First-principles data

Al2Mg2CaSe6 (P1, No. 1) | PET-OMat-S (machine-learned potential) (remark: doubtful: the cell and its end members may not have kept one structure) | energy of mixing ΔE_mix (reference states: Mg3Al2Se6 and Ca3Al2Se6, both in space group R3): 16.09 meV atom⁻¹
Al2MgCa2Se6 (P1, No. 1) | PBEsol (remark: doubtful: the cell and its end members may not have kept one structure) | energy of mixing ΔE_mix (reference states: Mg3Al2Se6 and Ca3Al2Se6, both in space group R3): 28.31 meV atom⁻¹